A neutral vacant silicon site in CaMnSi (calcium manganese silicide) (P4/nmm) (24-site supercell) was studied in DFT (PBEsol), where its mean radial shift ⟨Δr⟩ of the defect's first neighbours (negative if inward) equals -0.033 Å and its largest displacement of a host atom equals 0.067 Å.